Within r²SCAN+rVV10, CsScSn₂Cl₈ (space group P3̄) is found to have a mean Bader charge (Cs) of 0.89 e, a mean Bader charge (Sc) of 2.00 e, a mean Bader charge (Sn) of 1.33 e and a mean Bader charge (Cl) of -0.69 e.
RbNaCaCl4 (space group Imma) was studied in r²SCAN+rVV10, where its volume equals 30.9 Å³/atom.
Within DFT (r2SCAN), La₂Mg₃Cu₂ (space group C2/m) is found to have a field gradient Vzz (La) of 6.90 ×10²¹ V/m², a field gradient's asymmetry (La) of 0.97, a quadrupole coupling size (La) of 34.4 MHz, a highest NQR line (La) of 6.62 MHz, a field gradient Vzz (Cu) of 5.89 ×10²¹ V/m² and a field gradient's asymmetry (Cu) of 0.41.
Within DFT (r2SCAN), La₆ZnGa (space group I4/mmm) is found to have a bulk modulus of 34 GPa.
HfTi₂Ru (space group P4/mmm) was studied in DFT (r2SCAN), where its field gradient Vzz (Hf) equals 1.30 ×10²¹ V/m², its field gradient's asymmetry (Hf) equals 0.00, its quadrupole coupling size (Hf) equals 106 MHz, its highest NQR line (Hf) equals 22.7 MHz, its field gradient Vzz (Ti) equals 0.63 ×10²¹ V/m² and its field gradient's asymmetry (Ti) equals 0.00.
Sc₂Rh₂In₃ (space group C2/m) was studied in DFT (r2SCAN), where its volume equals 19.8 Å³/atom.
CeSi₃N₅ (space group P2₁2₁2₁) was studied in DFT (r2SCAN), where its electrons per atom (filled shells, Ce 5d) equals 1.2, its band centre from the valence band top (filled shells, Ce 5d) equals -4.05 eV, its electrons per atom (filled shells, Ce 4f) equals 1.2, its band centre from the valence band top (filled shells, Ce 4f) equals -0.30 eV, its electrons per atom (filled shells, Si 3p) equals 1.1 and its band centre from the valence band top (filled shells, Si 3p) equals -6.60 eV.
Within DFT (r2SCAN), K₂Pt(CN)₄ (space group Pccn) is found to have a cohesive energy with spin-orbit coupling of 5.40 eV/atom.
Within DFT (r2SCAN), Mg₃Cu₈Ge (space group R3m) is found to have a bulk modulus of 110 GPa.
Within r²SCAN+rVV10, La₁₀Bi₃Te₃ (space group P6̄2m) is found to have an electrons per atom (filled shells, La 5d) of 2.3, a band centre from the Fermi level (filled shells, La 5d) of -1.63 eV, an electrons per atom (filled shells, La 4f) of 0.1, a band centre from the Fermi level (filled shells, La 4f) of -1.60 eV, an electrons per atom (filled shells, Bi 6s) of 1.5 and a band centre from the Fermi level (filled shells, Bi 6s) of -10.94 eV.
LaZrSb (space group P4/nmm) was studied in r²SCAN+rVV10, where its net magnetic moment equals 0.22 μB/atom.
Within DFT (r2SCAN), Ca₃TaN₃ (space group Cmcm) is found to have an elastic constant (C44) of 56.3 GPa, an elastic constant (C55) of 54.6 GPa and an elastic constant (C66) of 61.6 GPa.
Ca₂Ag₉Sn (space group R3̄m) was studied in DFT (r2SCAN), where its electrons per atom (filled shells, Ag 4d) equals 9.9, its band centre from the Fermi level (filled shells, Ag 4d) equals -4.97 eV, its electrons per atom (filled shells, Sn 5s) equals 1.9, its band centre from the Fermi level (filled shells, Sn 5s) equals -6.65 eV, its electrons per atom (filled shells, Sn 5p) equals 3.2 and its band centre from the Fermi level (filled shells, Sn 5p) equals -2.13 eV.
Within DFT (r2SCAN), Ca₃SiN₃H (space group C2/c) is found to have a distance to the next valence band of 0.00 eV.
Within DFT (r2SCAN), HfNiSb (space group P-6m2) is found to have an interband ε2 (0.5 eV) of 6.9, an interband ε2 (0.75 eV) of 17, an interband ε2 (1 eV) of 14, an interband ε2 (1.25 eV) of 19, an interband ε2 (1.5 eV) of 17 and an interband ε2 (2 eV) of 15.
CuNiP2O7 (space group C2) was studied in r²SCAN+U, where its shear modulus equals 58.2 GPa, its Young's modulus equals 152 GPa, its Poisson ratio equals 0.31, its density equals 4.20 g/cm³, its hydrostatic bulk modulus equals 123 GPa and its universal anisotropy index equals 1.1.
Ti3AuN (space group Cmcm) was studied in DFT (r2SCAN), where its states at Fermi level with spin-orbit coupling equals 0.70 per eV per atom.
Within r²SCAN+rVV10, ScSe₃ (space group Cmcm) is found to have an interband ε2 (0.5 eV) of 18, an interband ε2 (0.75 eV) of 28, an interband ε2 (1 eV) of 17, an interband ε2 (1.25 eV) of 7.0, an interband ε2 (1.5 eV) of 4.1 and an interband ε2 (2 eV) of 2.4.
Within DFT (r2SCAN), Sc₃Ga₂Ge₃ (space group I4cm) is found to have a unscreened plasma energy of free electrons of 3.17 eV, a least unscreened plasma energy over polarisations of 2.80 eV, a lowest plasmon of 15.86 eV, a sunlight absorbed by an opaque piece of 40 %, a daylight through a 10 nm film of 18 % and a width of hyperbolic range of 0.00 eV.
Within hybrid DFT (HSE06), Tl₂Ac₂PaS₆ (space group C2/m) is found to have a calculated band gap of 2.26 eV.
Within hybrid DFT (HSE06), Cs₃Cd₂GeCl₉ (space group P3̄m1) is found to have a calculated band gap of 2.49 eV.
Within hybrid DFT (HSE06), Sr₂BiH (space group P4/nmm) is found to have a calculated least direct gap of 1.68 eV, a calculated band gap with spin-orbit coupling of 0.79 eV and a calculated least direct gap with spin-orbit coupling of 1.14 eV.
Within r²SCAN+U, KFe(SO4)2·H2O (space group P21/m) is found to have a shear modulus of 19.8 GPa, a Young's modulus of 49.6 GPa, a Poisson ratio of 0.25, a density of 2.80 g/cm³, a hydrostatic bulk modulus of 26.5 GPa and a universal anisotropy index of 2.8. Experimentally, KFe(SO4)2·H2O (P21/m) has a density of 2.84 g/cm³ (krausite, measured specific gravity).
Within DFT (r2SCAN), BaCu₂O₂ (space group I4₁/amd) is found to have a quadrupole coupling size (Cu) of 52.6 MHz, a highest NQR line (Cu) of 27.4 MHz, a field gradient Vzz (O) of -4.32 ×10²¹ V/m², a field gradient's asymmetry (O) of 0.84, a quadrupole coupling size (O) of 2.68 MHz and a highest NQR line (O) of 0.726 MHz.
Within hybrid DFT (HSE06), CaSnO3 (space group Pnma) is found to have a calculated least direct gap of 4.29 eV, a calculated band gap with spin-orbit coupling of 4.19 eV and a calculated least direct gap with spin-orbit coupling of 4.29 eV. Experimentally, CaSnO3 (Pnma) has an optical gap of 4.44 eV (perovskite).
Within r²SCAN+rVV10, C6H7NO6S2 (space group P-1) is found to have an electron mass (at 10° from the normal to the ac plane) of 2.9 m_e, an electron mass (at 15° from a) of 6.2 m_e and an electron mass (at 19° from [101]) of 15 m_e.
Within r²SCAN+rVV10, NH₃BH₃ (space group Cmc2₁) is found to have a mean Bader basin volume (N) of 14.3 Å³, a mean Bader basin volume (H) of 7.0 Å³ and a mean Bader basin volume (B) of 3.0 Å³.
Li₂CuMgF₆ (space group P1) was studied in r²SCAN shifted to the HSE06 gap, where its refractive index at long wavelengths equals 1.41, its electronic permittivity equals 1.98, its refractive index at 589 nm equals 1.41, its birefringence at long wavelengths equals 0.036, its birefringence at 589 nm equals 0.038 and its Abbe number equals 100.
Within r²SCAN+U, Ba₃Nb₂VO₉ (space group P3̄m1) is found to have a distance to the next valence band of its spin of 0.09 eV.
CoPt8Cu2 (space group C2/m) was studied in DFT (r2SCAN), where its mean Bader charge (Co) equals 0.77 e, its mean Bader charge (Pt) equals -0.20 e and its mean Bader charge (Cu) equals 0.42 e.
Within r²SCAN+rVV10, C₄H₁₀N₂O₁₀Zn (space group C2/c) is found to have an electron mass (at 11° from c) of 10 m_e, an electron mass (at 11° from the normal to the bc plane) of 17 m_e and an electron mass (along b) of 26 m_e.
Li₆Mn₅O₁₀ (space group Cm) was studied in hybrid DFT (HSE06), where its sizes of the largest moments within atomic spheres (Mn) equals 4.15 μB.